Computed values

With r²SCAN, we obtain for Cd_{Ga} in tetragonal GaVSe₄ (I4̄, #82) (20% Cd) a calculated largest gap near EF of 0.385 eV and a calculated highest occupied to lowest unoccupied eigenvalue gap of 0.000 eV.

With PBE, we obtain for tetragonal In₂TeSe (P4/mmm, #123) (remark: without LO-TO splitting) a highest phonon wavenumber at q = 0 (without LO–TO splitting) of 125 1/cm.

With PBE, we obtain for a monoclinic Li₂CrO₃(010) slab (Cc, #9) (8.4 Å film) a mean distance to the closest neighbouring atom of 1.827 Å, an extent of the slab's atomic coordinates along the surface normal of 9.111 Å and a shortest interatomic distance of 1.610 Å.

With PBEsol, we obtain for Mg2SnSiN4 (Pc) a volume of 12.2 Å³ per atom.